First-principles data

Within r²SCAN, an O atom (bonded to 2 In and 2 Ga; 2.70 Å from the defect) at interstitial H (charge -1; as a hydroxyl; nearest metals Ga at 2.5 Å, Zn at 2.6 Å, Zn at 2.7 Å, In at 2.7 Å and Zn at 2.8 Å) in amorphous InGaZnO4 quenched at 270 K/ps (remark: not checked against measurements; a learned potential made the glass; it may ionize in a larger cell; metals trap two of the electrons, and in HSE06 such forms are almost never as stable as charge +1; includes a lasting rearrangement of the glass; without the cell's charged background, about 0.2 eV higher per unit of positive charge; with the core hole its sign may differ) is found to have an initial-state O 1s binding-energy shift (relative to its element's mean in the defect-free film) of -0.06 eV and an initial-state O 1s binding-energy shift (relative to the same atom without the defect) of 0.01 eV.
Within r²SCAN, a Zn atom (bonded to 4 O; 3.07 Å from the defect) at interstitial H (charge -1; as H on metal; nearest metals Zn at 1.7 Å, Zn at 1.7 Å, Zn at 2.9 Å, In at 2.9 Å and Zn at 3.1 Å) in amorphous ternary oxide containing indium and zinc in a mole ratio of 1 to 3 (remark: such values missed their lab check; a learned potential made the glass; usually not the lowest form at this charge) is found to have a quadrupole coupling C_Q of ⁶⁷Zn of 19.9 MHz and a field-gradient asymmetry η of 0.48.
The reaction [C4H7O2]* + MoCl5 → Cl* + [C4H7O2]MoCl4 at a full inhibitor layer of butanoic acid (bound by nPrCOOH + NH2* → C4H7O2* + NH3; 4.3 per nm²), less one molecule per cell, on amorphous Si3N4 with 4.3 NH2 and 4.3 NH per nm² (1.16 nm² cell) was studied in r²SCAN+rVV10 (remark: not checked against measurements; its edge-sharing tetrahedra may be unusually reactive; one patch of a glass that a learned potential made; the separated products may be too high; the slab has a lower form), where its reaction energy (from the separated reactants to the separated products) equals 0.08 eV.
Within ωB97X-D3(BJ), gaseous Bi(SiH3)⁺ (doublet, cation of: (silyl)bismuth) is found to have a Bi-Si distance of 2.630 Å.